{"compound": "OH-terminated amorphous SiO₂ (4.1 OH nm⁻²)", "system": "C atom (in a molecule with no bond to the surface; bonded to 3 H and C; one of 2 alike) of intact adsorbed iPrOH, surface coverage 0.69 nm⁻²", "method": "PBEsol ΔSCF on r²SCAN+rVV10 geometries", "remark": "not checked against measurements; one small patch, and a learned potential made the glass; the surface is metastable, as it has a lower form", "core-level C 1s binding-energy shift (relative to C bonded to 3 H and C in gaseous iPrOH) [eV]": -0.68}